DFT results

[r²SCAN+rVV10//rev-vdW-DF2] the reaction RuO4(g) + 4/3 SiH4(g) → Ru(s) + 4/3 SiO(g) + 8/3 H2O(g) (remark: this method missed its lab check, putting depositions too far uphill): electronic reaction energy = -4.85 eV, reaction free energy with each gas at 1 bar (200 °C) = -5.76 eV, reaction free energy with each gas at 1 bar (300 °C) = -6.02 eV, reaction free energy with each gas at 1 bar (400 °C) = -6.28 eV
[RPBE//rev-vdW-DF2] the reaction Nb(CH3O)5(g) + 2 SiH2I2(g) → NbSi2(s) + 5 HCHO(g) + 5/2 H2(g) + 4 HI(g) (remark: this method missed its lab check, putting depositions too far uphill): electronic reaction energy = 8.93 eV, reaction free energy with each gas at 1 bar (200 °C) = 2.52 eV, reaction free energy with each gas at 1 bar (300 °C) = 1.43 eV, reaction free energy with each gas at 1 bar (400 °C) = 0.34 eV